Calculated properties

## Ag3VO4 (C2/c), +3% biaxial strain in the (001) plane, other dimensions held
PET-MAD-S 1.6 (machine-learned potential) results
energy relative to the unstrained cell: 8.911 meV/atom
mean in-plane stress, positive in tension: 2.852 GPa

## α-trizinc diphosphide, ε_biax = +2% in the (100) plane
DFT (PBEsol) results
energy relative to the unstrained cell: 5.883 meV/atom
mean in-plane stress, positive in tension: 2.772 GPa

## trigonal RuCoNiSi6 (P3m1), uniaxial [11-20] strain of -1%
PET-OMat-S (machine-learned potential) results
energy relative to the unstrained cell: 0.395 meV/atom
uniaxial stress, positive in tension: -0.893 GPa

## monoclinic Zr5C2N3 (C2/m), [010], [100] shear strain component = +5.4%
SevenNet-0 (machine-learned potential) results
energy relative to the unstrained cell: 16.35 meV/atom
shear stress: 7.714 GPa

## FeSi-type RuSi (P213), +1.5% uniaxial strain along [001]
DFT (PBE) results
energy relative to the unstrained cell: 1.470 meV/atom
uniaxial stress, positive in tension: 2.472 GPa

## 24R-carborundum, uniaxial [0001] strain of +0.75%
DFT-LDA results
energy relative to the unstrained cell: 0.964 meV/atom
uniaxial stress, positive in tension: 4.075 GPa

## trigonal CdZn4S5 (P3m1), ε_biax = -1% in the (0001) plane
Stillinger-Weber (force field) results
energy relative to the unstrained cell: 1.507 meV/atom
mean in-plane stress, positive in tension: -1.135 GPa

## monoclinic ZrTi3O8 (C2/m), ε_biax = -2% in the (001) plane
GFN1-xTB (tight binding) results
energy relative to the unstrained cell: 5.736 meV/atom
mean in-plane stress, positive in tension: -4.716 GPa

## hexagonal Cu2CdSn (P-6m2), ε_biax = -1.2% in the (11-20) plane
PET-OMat-S (machine-learned potential) results
energy relative to the unstrained cell: 0.889 meV/atom
mean in-plane stress, positive in tension: -0.718 GPa

## WO3 (P1), -1.5% biaxial strain in the (001) plane
MACE-MPA-0 (machine-learned potential) results
remark: doubtful
energy relative to the unstrained cell: 3.727 meV/atom
mean in-plane stress, positive in tension: -2.458 GPa

## delafossite copper indium oxide (R-3m), ε_biax = +2% in the (0001) plane
DFT (PBE) results
energy relative to the unstrained cell: 4.755 meV/atom

## rock-salt yttrium monoselenide, ε_biax = -3% in the (001) plane
MACE-MPA-0 (machine-learned potential) results
energy relative to the unstrained cell: 30.77 meV/atom
mean in-plane stress, positive in tension: -7.410 GPa

## orthorhombic LiSbO2 (Pmma), ε_biax = +3% in the (001) plane
PET-OMAD-S+D3(BJ) (machine-learned potential) results
remark: doubtful: it relaxed to a cell whose proportions differ from the given one's by over 8%
energy relative to the unstrained cell: 9.064 meV/atom
mean in-plane stress, positive in tension: 4.802 GPa

## trigonal Te (P3121), +2.4% uniaxial strain along [1-100], other dimensions held
DFT (PBE) results
energy relative to the unstrained cell: 1.454 meV/atom
uniaxial stress, positive in tension: 0.556 GPa

## CuPt-ordered Ga2AsSb (R3m), ε_biax = +0.8% in the (11-20) plane
PET-OMat-S (machine-learned potential) results
energy relative to the unstrained cell: 1.251 meV/atom
mean in-plane stress, positive in tension: 0.887 GPa

## hexagonal Cs2YAsSe (P-6m2), [11-20] axis strained by +2.4%, remaining dimensions unchanged
DFT (PBEsol) results
energy relative to the unstrained cell: 2.832 meV/atom
uniaxial stress, positive in tension: 0.911 GPa

## delta-molybdenum mononitride (P63mc), (0001) in-plane biaxial strain of +2.4%, no out-of-plane cell relaxation
PET-MAD-S 1.6 (machine-learned potential) results
energy relative to the unstrained cell: 20.21 meV/atom
mean in-plane stress, positive in tension: 12.94 GPa

## SnGeSe2 (R-3m), +2.4% uniaxial strain along [11-20]
DFT (r2SCAN) results
energy relative to the unstrained cell: 3.294 meV/atom
uniaxial stress, positive in tension: 1.784 GPa

## WMo3S8 (P-6m2), -2.4% biaxial strain in the (0001) plane, other dimensions held
GFN1-xTB (tight binding) results
remark: doubtful: it relaxed to a cell whose proportions differ from the given one's by over 8%
energy relative to the unstrained cell: 13.40 meV/atom
mean in-plane stress, positive in tension: -5.367 GPa

## Cd2STe (Cm), +3% biaxial strain in the (010) plane
PET-OMAD-S+D3(BJ) (machine-learned potential) results
energy relative to the unstrained cell: 12.23 meV/atom
mean in-plane stress, positive in tension: 2.291 GPa

## orthorhombic TlInAsBr (Fmmm), ε_biax = +2% in the (100) plane
PET-OMat-S (machine-learned potential) results
energy relative to the unstrained cell: 2.706 meV/atom
mean in-plane stress, positive in tension: 0.646 GPa

## orthorhombic CdHg2Te3 (Imm2), ε_biax = +2.4% in the (001) plane
DFT-LDA results
energy relative to the unstrained cell: 4.669 meV/atom
mean in-plane stress, positive in tension: 0.922 GPa

## orthorhombic WMoN2 (Pmc21), ε_biax = -1.5% in the (100) plane
SevenNet-l3i5 (machine-learned potential) results
energy relative to the unstrained cell: 8.446 meV/atom
mean in-plane stress, positive in tension: -8.534 GPa

## GaAl6As6Sb (R3m), -1.5% biaxial strain in the (0001) plane
DFT (PBE) results
energy relative to the unstrained cell: 5.086 meV/atom
mean in-plane stress, positive in tension: -2.241 GPa

## Pd5AlI2, sheet, +1.5% uniaxial strain in its plane, at right angles to a shortest lattice vector, other dimensions held
MACE-MPA-0 (machine-learned potential) results
energy relative to the unstrained cell: 1.040 meV/atom
uniaxial stress, positive in tension: 1.051 N/m

## tetragonal Ga2Al3As5 (I-4m2), ε_biax = +1.6% in the (001) plane
CHGNet 0.3.0 (machine-learned potential) results
energy relative to the unstrained cell: 0.936 meV/atom
mean in-plane stress, positive in tension: 0.275 GPa

## orthorhombic HfMoWTiO8 (Pmmm), ε_biax = +1% in the (100) plane
PET-OMat-S (machine-learned potential) results
remark: doubtful: it relaxed to a cell whose proportions differ from the given one's by over 8%
energy relative to the unstrained cell: 2.124 meV/atom
mean in-plane stress, positive in tension: 2.808 GPa

## rhombohedral Ti3C2 (R3m), (0001) in-plane biaxial strain of +3%, no out-of-plane cell relaxation
PET-OMat-S (machine-learned potential) results
energy relative to the unstrained cell: 28.72 meV/atom
mean in-plane stress, positive in tension: 11.92 GPa

## HfTiCl8 (P2), +3% uniaxial strain along [001]
PBE+D3(BJ) results
energy relative to the unstrained cell: 0.830 meV/atom
uniaxial stress, positive in tension: 0.321 GPa

## cubic titanium orthosilicate (F-43m), ε_biax = +1.5% in the (001) plane
LDA+U results
energy relative to the unstrained cell: 2.239 meV/atom
mean in-plane stress, positive in tension: 1.165 GPa

## HfSiTe (P4/nmm), +3% uniaxial strain along [110]
PBE+D3(BJ) results
energy relative to the unstrained cell: 8.966 meV/atom
uniaxial stress, positive in tension: 4.146 GPa

## trigonal PtSeS (P3m1), ε_biax = +1.5% in the (0001) plane
r2SCAN+D3(BJ) results
energy relative to the unstrained cell: 5.293 meV/atom
mean in-plane stress, positive in tension: 2.830 GPa
density of states within about 0.2 eV of the Fermi level: 0.066 states/eV per atom